[HSE06@PBE] trigonal ordered Mg0.5Zn0.5Se(11-20) (space group P3m1, No. 156), 6.2 Å thick: electron affinity χ = 3.28 eV
[PBEsol+D3] monoclinic Al4SiO8 (space group C2/m, No. 12), point defect V_O^× (next to 4 Al), calculated in a cell of 26 atoms: calculated largest E_g near the Fermi energy = 3.525 eV, calculated HOMO-LUMO gap = 3.525 eV [experiment: undoped Al4SiO8 (mullite, Pbam): band gap = 7.7 eV (single crystal, electron energy loss)]
[HSE06@PBE] orthorhombic Ga3P2As(010) (space group Imm2, No. 44), 11.8 Å thick: calculated band gap = 1.64 eV
[MACE-MPA-0 (machine-learned potential)] monoclinic CoMnSb4 (space group P2/m, No. 10): bulk modulus = 57 GPa
[GGA-PBE] bcc Au(111), 12.4 Å thick: surface energy = 0.86 J/m^2 [experiment: Au (fcc, Fm-3m): mean surface energy = 1.4 J/m² (solid surface tension)]
[GGA-PBE] Ti3MoN2 (space group Imm2): D(E) averaged from about 0.2 eV below to about 0.2 eV above E_F = 0.655 states/eV per atom
[GGA-PBE] triclinic SnGeSi2O8 (space group P1, No. 1): directional harmonic mean hole mass ⟨1/m_h*⟩⁻¹ = 3.147 m_e
[GGA-PBEsol] rhombohedral BiLi5(10-10) (space group R32, No. 155), 6.1 Å thick: D(E) averaged from about 0.2 eV below to about 0.2 eV above E_F = 0.399 states/eV per atom